Simulation summary

Formula	Space group	Case	Functional	Remark	Result	experiment
chalcopyrite zinc germanium phosphide	-	under biaxial strain of -1.5% in the (110) plane, other dimensions fixed	DFT-PBEsol	-	directional harmonic mean hole mass ⟨1/mh*⟩⁻¹ 0.203 m0; energy relative to the unstrained structure 6.065 meV atom⁻¹; average in-plane stress (tensile positive) -3.293 GPa	unstrained ZnGeP2 (chalcopyrite, I-42d): hole mass = 0.5 m_e
CuIO	Pna21	-	HSE06+D3(BJ)	doubtful: the gap is so narrow that the bands may be inverted	directional harmonic mean hole mass ⟨1/mh*⟩⁻¹ 0.763 m0	-
yttrium tantalum oxide Y3TaO7	Cmcm	under biaxial strain of -3% in the (010) plane, other dimensions fixed	DFT (r2SCAN)	-	directional harmonic mean hole mass ⟨1/mh*⟩⁻¹ 1.819 m0; energy relative to the unstrained structure 33.77 meV atom⁻¹; average in-plane stress (tensile positive) -14.13 GPa	-
potassium gold cadmium sulfide KAuCdS2	P2/c	-	DFT-PBEsol	-	directional harmonic mean hole mass ⟨1/mh*⟩⁻¹ 0.897 m0; polycrystalline shear modulus in the Voigt-Reuss-Hill approximation 9.35 GPa; polycrystalline Young's modulus (Hill) 24.83 GPa; Voigt-Reuss-Hill Poisson ratio ν_VRH 0.328; longitudinal sound velocity vl (polycrystalline) 2.594 km/s	-
Bi2IInS4	C2/m	(001) biaxial strain, ε = +1.5%	DFT (r2SCAN)	doubtful	directional harmonic mean hole mass ⟨1/mh*⟩⁻¹ 0.865 m0	-
cadmium zinc oxide CdZn3O4	R-3m	-	AK13	doubtful	directional harmonic mean hole mass ⟨1/mh*⟩⁻¹ 0.896 m0	-
anatase TiO2	I41/amd	-	DFT-PBEsol	-	directional harmonic mean hole mass ⟨1/mh*⟩⁻¹ 1.408 m0	hole mass = 0.8 m_e (anatase, 298 K)
titanium platinum sulfide TiPt2S6	R-3	-	r2SCAN+D3(BJ)	doubtful	directional harmonic mean hole mass ⟨1/mh*⟩⁻¹ 1.246 m0	-
sodium tin bromide	P1	-	r2SCAN+rVV10	-	directional harmonic mean hole mass ⟨1/mh*⟩⁻¹ 2.600 m0	-
C20H10N2	P-1	under 3 GPa pressure	rVV10	doubtful	directional harmonic mean hole mass ⟨1/mh*⟩⁻¹ 2.439 m0	-
lead hafnium zirconium oxide Pb2Hf2ZrO8	C2/m	under 20 GPa pressure	WC	-	directional harmonic mean hole mass ⟨1/mh*⟩⁻¹ 0.740 m0	-
Au2Cs2S5Se	C2	-	BLYP	doubtful	directional harmonic mean hole mass ⟨1/mh*⟩⁻¹ 2.142 m0	-